Simulation summary

Task: estimate the DD-PBE0 on HSE06 geometries result for the Te_Si–B_Si pair in Si (charge 0, spin 1/2, about Cs symmetry, nucleus: Si with 3 Si at 2.33 to 2.34 Å and 1 Te at 2.66 Å, with the most spin, mean of 2 alike) (remark: the cell is far too small for this state; sensitive to the k-mesh; the isotropic part lacks core polarization).
Answer: isotropic ²⁹Si hyperfine coupling a -7.59 MHz and axial ²⁹Si hyperfine coupling b (A∥ = a + 2b) -8.32 MHz

Task: estimate the r2SCAN on HSE06 geometries result for the O_C–C_Si pair in 4H-SiC (P6_3mc) (4H polytype, charge +1, spin 1/2, on the hexagonal site of C and the quasi-cubic site of Si, about Cs symmetry, nucleus: Si with 4 C at 1.87 to 1.91 Å, 2.67 Å from the atom with the most spin, mean of 2 alike) (remark: the isotropic part lacks core polarization).
Answer: isotropic ²⁹Si hyperfine coupling a -75.2 MHz and axial ²⁹Si hyperfine coupling b (A∥ = a + 2b) -4.57 MHz

Task: estimate the HSE06 result for a Rh_i center in beta-Si3N4 (charge 0, spin 1/2, about C1 symmetry, nucleus: Si with 4 N at 1.73 to 1.75 Å, 3.18 Å from the atom with the most spin) (remark: the isotropic part lacks core polarization).
Answer: isotropic ²⁹Si hyperfine coupling a 2.01 MHz and axial ²⁹Si hyperfine coupling b (A∥ = a + 2b) -0.42 MHz